Calculated properties

RPBE predicts that C diffusion along the coherent interface of Ir(111) with Ru(0001) (1:1 lattice match, 0° rotation, strains of 0.5% and 0.5% in Ru) (remark: the same calculation in r2SCAN missed its lab check; an idealized interface) has a segregation energy from its most stable site in bulk Ir (negative if bound) of -0.44 eV.
r²SCAN gives Ti diffusion along the Ir(111)/N-terminated TiN(111) coincidence interface (domain-matched at 16:13 surface unit cells, 13.9° twist, TiN carrying strains of 0.8% and 0.8%) (remark: this method missed its lab check; an idealized interface) a segregation energy from its most stable site in bulk Ir (negative if bound) of -1.37 eV.
GGA-PBEsol predicts that Mg at the Σ9 (221)[11̄0] symmetric tilt grain boundary in fcc Ir (areal solute density 1.13 atoms/nm²) (remark: the same calculation in r2SCAN missed its lab check) has a segregation energy from its most stable site in bulk Ir (negative if bound) (most stable site) of -0.20 eV.
r²SCAN gives C diffusion along the coincidence interface of Ir(111) with N-terminated wurtzite AlN(000-1) (domain-matched at 4:3 surface unit cells, 30° twist, AlN carrying strains of 1% and 1%) (remark: this method missed its lab check; an idealized interface) a segregation energy from its most stable site in bulk Ir (negative if bound) of -1.71 eV.